{"compound": "LaCo2GeSi", "space_group": "I4mm", "method": "AM05", "calculated energy band gap [eV]": 0.00}